First-principles data

| Formula | System | Method | Change in outward dipole moment per cell after the reaction step and removal of any gaseous product, relative to the surface before the step [e Å] |
|---|---|---|---|
| Cl-terminated Si(100)-(2×1) (one Cl per dimer atom) | etch step (*O)(*Si)(*SiCl)SiCl + HCl(g) → (*O)(*Si)SiCl2 + *SiHCl (HCl breaking the Si-Si dimer bond; O inserted in one of its back bonds), simulation cell of 1.18 nm² | r2SCAN+rVV10 | 0.02 |
| single-silanol-terminated (101) surface of α-cristobalite SiO<sub>2</sub> with a hydroxyl density of 4.9 nm⁻² | etch step (*O)ZrF3 + HF(g) → *OH + ZrF4(g) (HF breaking the last Zr-O back bond; once the site has reacted with 2 HF; Zr in place of the reacting Si atom; the site also has a dative bond to *OH), simulation cell of 1.63 nm² | r2SCAN+rVV10 | 0.75 |